Computed values

At the DFT-r2SCAN level, Sc₂TiN₃ (space group P-3m1) shows an absolute reflectance anisotropy between polarizations at 633 nm of 10 points, a mean imaginary relative permittivity ε″ due to interband transitions in the 800–2500 nm range of 10.7, an average C_abs/V of a small sphere in water (λ = 700–1350 nm) of 19.3 μm² per μm³ and an average C_abs/V of a small sphere in water (λ = 400–700 nm) of 14.0 μm² per μm³.
At the r2SCAN with the gap of HSE06, with independent particles level, β-Ga₂O₃ shows an extinction coefficient k of the film at 193 nm of 0.27 and a film refractive index at 193 nm of 2.10.
At the HSE06, on the structure from r2SCAN+U, of the electrons alone, at long wavelengths level, CrTiSbO₆ (space group P4₂nm) shows a n (HSE06) of 2.212 and a HSE06-calculated refractive-index anisotropy Δn of 0.159.
According to DFT-r2SCAN, SrAl(BO3)F2 (space group P-62c) has a density of 3.99 g/cm3, an energy above the convex hull of competing phases of 33 meV per atom and an atomisation energy per atom of 6.15 eV atom⁻¹.
At the DFT-r2SCAN level, pyrochlore La₂Hf₂O₇ shows a volume per atom of 14.2 A^3/atom.
According to DFT-r2SCAN, a (211)-oriented TlGaCl₄ surface (space group Pnma) has a surface energy of 0.09 J/m2.
According to r2SCAN+rVV10, Pd₂₁Ge₈ (space group I4₁/a) has a density of 10.90 g/cm3, an energy above the convex hull of competing phases of -5 meV per atom, an atomisation energy per atom of 4.82 eV atom⁻¹ and a total density of states (TDOS) at E_F of 0.28 per eV per atom. Experiment gives it a density of 10.92 g/cm³ (Pt8Al21 type).
According to rev-vdW-DF2, Ga₂Se₅ (space group C2/m) has a formation energy from the elements of -0.38 eV atom⁻¹.
At the Boltzmann equation in r2SCAN+rVV10, with Mg's mass set to 112.4 level, MgCd₄Se₅ (space group I-4) (temperature: 300, grain: 20, mass of: Mg, mass: 112.4) shows an orientationally averaged lattice thermal conductivity κ_lat with boundary scattering in 20 nm grains and the mass of one element changed (r²SCAN-BTE, T = 300 K) of 1.44 W m⁻¹ K⁻¹.
According to HSEsol, RbNb₂PS₁₀ (space group Pc) has an ε_∞ of 4.87, a lowest optical phonon frequency ω_opt(Γ) of 23 cm^-1 and a highest optical phonon frequency for q → 0 including the nonanalytic term of 659 cm^-1.
According to r2SCAN+rVV10, Hg₂ZnSe₃ (space group Imm2) has a volume per atom of 26.6 A^3/atom.
At the DFT-PBEsol level, La₂InSb₄ (space group P-4m2) shows a density of 7.02 g/cm3, an energy above the convex hull of competing phases of -6 meV per atom and a total density of states (TDOS) at E_F of 0.28 per eV per atom.